Formula; Space group; Case; Functional; Remark; Mean electron effective mass [electron masses]; lab value
CuPt-ordered GaInP₂; -; under uniaxial strain of +1% in the [0001] direction; GLLB-SC; -; 0.11; GaInP2 (partially ordered, R3m): electron mass = 0.08 m_e (film, from linear shift of interface free-electron to acceptor line in GaAs/GaInP2 heterostructure, magneto-photoluminescence)
CdO₃Sn; C2/m; [010] axis strained by +2.4%, remaining dimensions unchanged; GGA-PBE; -; 0.19; -
O₄SiTi; C2; -; optB88-vdW; -; 2.48; -
GaInMgO₄; R3m; under an applied pressure of 7.5 GPa; GGA-PBEsol; -; 0.26; -
h-BN; P6₃/mmc; under uniaxial strain of +1.5% in the [0001] direction; DFT-LDA; -; 0.53; -
CdS₅Zn₄; I-4m2; (110) in-plane biaxial strain of +3%, no out-of-plane cell relaxation; GGA-PBE; -; 0.15; -
Mo₂O₁₂TeW; I4mm; -; GGA-PBE; doubtful; 0.54; -
AsIn₃P₂; I-4m2; -; GGA-PBE; -; 0.03; -
protoenstatite (MgO₃Si); -; (001) in-plane biaxial strain of +2.4%; DFT-LDA; -; 0.43; -
As₂GaK₂Na; Ibam; (001) in-plane biaxial strain of -3%, no out-of-plane cell relaxation; GGA-PBEsol; -; 0.13; -
BaIn₂O₅Sr; Cc; under uniaxial strain of +1.5% in the [100] direction; r2SCAN meta-GGA; -; 0.29; -
HfZrO4; R-3m; on the lattice of HfTiO4; vdW-DF; -; 0.81; -